DFT results

## Ti4CN3 (R-3m, no. 166), (11-20)-oriented surface, 4.5-Å-thick slab
r2SCAN meta-GGA results
mean distance to the nearest neighbour: 2.059 Å
distance between the film's outermost nuclei: 3.148 Å
shortest distance between two atoms: 2.020 Å

## FeCoB (Fmmm, no. 69), (1 1 0)-oriented surface, 5.3-Å-thick slab
GGA-PBEsol results
mean distance to the nearest neighbour: 2.029 Å
distance between the film's outermost nuclei: 4.629 Å
shortest distance between two atoms: 1.961 Å

## ferroelectric lithium metatantalate, (11-20)-oriented surface, 7.7-Å-thick slab
GGA-PBEsol results
mean distance to the nearest neighbour: 1.904 Å
distance between the film's outermost nuclei: 7.620 Å
shortest distance between two atoms: 1.794 Å

## MnNiP (Pnma, no. 62), (0 1 0)-oriented surface, 6.9-Å-thick slab
GGA-PBE results
mean distance to the nearest neighbour: 2.262 Å
distance between the film's outermost nuclei: 5.427 Å
shortest distance between two atoms: 2.185 Å

## TiSnSe2Te2 (Pm, no. 6), 2D form, 2 monolayers
r2SCAN+D3(BJ) results
mean distance to the nearest neighbour: 2.664 Å
height between the outermost atoms: 9.932 Å
mean spacing of the layers: 6.522 Å

## VTaTe4 (P2/m, no. 10), 2D form, 2 monolayers
PBE+D3(BJ) results
mean distance to the nearest neighbour: 2.720 Å
height between the outermost atoms: 10.16 Å
mean spacing of the layers: 6.558 Å

## LaFeSi (P4/nmm, no. 129), (1 0 1)-oriented surface, 10.5-Å-thick slab
GGA-PBEsol results
remark: doubtful
mean distance to the nearest neighbour: 2.451 Å
distance between the film's outermost nuclei: 9.654 Å
shortest distance between two atoms: 2.253 Å

## BiSeCl (Pnma), (001) surface, 11.2 Å film
GGA-PBEsol results
mean distance to the nearest neighbour: 2.798 Å
distance between the film's outermost nuclei: 10.74 Å
shortest distance between two atoms: 2.687 Å

## TiNbGa2 (Pmmm, no. 47), (1 1 0)-oriented surface, 4.5-Å-thick slab
DFT-LDA results
mean distance to the nearest neighbour: 2.766 Å
distance between the film's outermost nuclei: 2.908 Å
shortest distance between two atoms: 2.761 Å

## zinc-blende aluminum monophosphide, (1 1 0)-oriented surface, 9.7-Å-thick slab
GGA-PBEsol results
mean distance to the nearest neighbour: 2.343 Å
distance between the film's outermost nuclei: 8.098 Å
shortest distance between two atoms: 2.319 Å

## antifluorite dipotassium hexabromoplatinate, (1 1 1)-oriented surface, 17.3-Å-thick slab
r2SCAN meta-GGA results
mean distance to the nearest neighbour: 2.723 Å
distance between the film's outermost nuclei: 14.84 Å
shortest distance between two atoms: 2.483 Å

## IrCoSi2 (P2_1, no. 4), (0 0 1)-oriented surface, 13.9-Å-thick slab
GGA-PBE results
mean distance to the nearest neighbour: 2.364 Å
distance between the film's outermost nuclei: 12.19 Å
shortest distance between two atoms: 2.297 Å

## WSiC2 (P6_3mc, no. 186), (11-20)-oriented surface, 6.2-Å-thick slab
GGA-PBEsol results
mean distance to the nearest neighbour: 1.868 Å
distance between the film's outermost nuclei: 4.897 Å
shortest distance between two atoms: 1.788 Å

## hieratite (KSF), (1 1 0)-oriented surface, 8.8-Å-thick slab
GGA-PBE results
mean distance to the nearest neighbour: 1.971 Å
distance between the film's outermost nuclei: 8.116 Å
shortest distance between two atoms: 1.704 Å

## Fe (Fm-3m), (001) surface, 3.4 Å film
GGA-PBEsol results
remark: doubtful
mean distance to the nearest neighbour: 2.267 Å
distance between the film's outermost nuclei: 1.487 Å
shortest distance between two atoms: 2.267 Å

## fcc metallic silver, (1 1 1)-oriented surface, 12.0-Å-thick slab
GGA-PBE results
mean distance to the nearest neighbour: 2.933 Å
distance between the film's outermost nuclei: 9.605 Å
shortest distance between two atoms: 2.933 Å

## Fe2PtNi (Pmmm, no. 47), (1 1 0)-oriented surface, 8.5-Å-thick slab
GGA-PBEsol results
mean distance to the nearest neighbour: 2.470 Å
distance between the film's outermost nuclei: 6.390 Å
shortest distance between two atoms: 2.420 Å

## WMo2Ge4Si2 (C2/m, no. 12), (0 0 1)-oriented surface, 18.7-Å-thick slab
GGA-PBEsol results
mean distance to the nearest neighbour: 2.601 Å
distance between the film's outermost nuclei: 16.83 Å
shortest distance between two atoms: 2.494 Å

## TiVO4 (Pmn2_1, no. 31), (0 1 0)-oriented surface, 11.1-Å-thick slab
GGA-PBE results
mean distance to the nearest neighbour: 1.852 Å
distance between the film's outermost nuclei: 9.895 Å
shortest distance between two atoms: 1.657 Å

## corundum-type diindium trioxide, (0001)-oriented surface, 9.7-Å-thick slab
GGA-PBEsol results
mean distance to the nearest neighbour: 2.083 Å
distance between the film's outermost nuclei: 7.375 Å
shortest distance between two atoms: 1.994 Å

## Ga3P2As (P3m1, no. 156), (11-20)-oriented surface, 5.8-Å-thick slab
GGA-PBEsol results
mean distance to the nearest neighbour: 2.355 Å
distance between the film's outermost nuclei: 4.532 Å
shortest distance between two atoms: 2.319 Å

## In (I4/mmm), (101) surface, 16.6 Å film
GGA-PBE results
mean distance to the nearest neighbour: 3.338 Å
distance between the film's outermost nuclei: 13.73 Å

## nickeline (nickel monoarsenide), (10-10)-oriented surface, 15.6-Å-thick slab
r2SCAN meta-GGA results
mean distance to the nearest neighbour: 2.389 Å
distance between the film's outermost nuclei: 14.31 Å
shortest distance between two atoms: 2.349 Å

## ZrFePdSi2 (I-4m2), (100) surface, 5.8 Å film
GGA-PBE results
remark: doubtful
mean distance to the nearest neighbour: 2.410 Å
distance between the film's outermost nuclei: 4.404 Å
shortest distance between two atoms: 2.264 Å

## hcp aluminium, (11-20)-oriented surface, 4.3-Å-thick slab
GGA-PBE results
mean distance to the nearest neighbour: 2.737 Å
distance between the film's outermost nuclei: 2.775 Å
shortest distance between two atoms: 2.724 Å

## ZrTiN (Pmn21), (100) surface, 4.7 Å film
DFT-LDA results
mean distance to the nearest neighbour: 2.000 Å
distance between the film's outermost nuclei: 3.028 Å
shortest distance between two atoms: 1.909 Å

## vulcanite (CuTe) (Pmmn), sheet, 1 layer
PBE+D3(BJ) results
mean distance to the nearest neighbour: 2.590 Å
height between the outermost atoms: 3.946 Å
lattice constant a: 3.198 Å
lattice constant b: 3.912 Å

## geikielite (MgTiO3) (R-3), (0001) surface, 18.5 Å film
GGA-PBEsol results
mean distance to the nearest neighbour: 1.894 Å
distance between the film's outermost nuclei: 16.57 Å
shortest distance between two atoms: 1.838 Å

## MoGaAs (I4mm, no. 107), (1 0 0)-oriented surface, 4.9-Å-thick slab
GGA-PBEsol results
mean distance to the nearest neighbour: 2.520 Å
distance between the film's outermost nuclei: 4.121 Å
shortest distance between two atoms: 2.291 Å

## ordered FeS0.5Se0.5 (P4mm, no. 99), 2D form, thickness 1 layer
rev-vdW-DF2 results
mean distance to the nearest neighbour: 2.193 Å
height between the outermost atoms: 2.614 Å
lattice constant a: 3.608 Å

## MgZrRuGa (F-43m, no. 216), (1 1 0)-oriented surface, 4.5-Å-thick slab
GGA-PBEsol results
mean distance to the nearest neighbour: 2.592 Å
distance between the film's outermost nuclei: 2.768 Å
shortest distance between two atoms: 2.475 Å

## AlSnN2Br (I-4m2), (100) surface, 5.5 Å film
GGA-PBEsol results
mean distance to the nearest neighbour: 2.037 Å
distance between the film's outermost nuclei: 4.599 Å
shortest distance between two atoms: 1.742 Å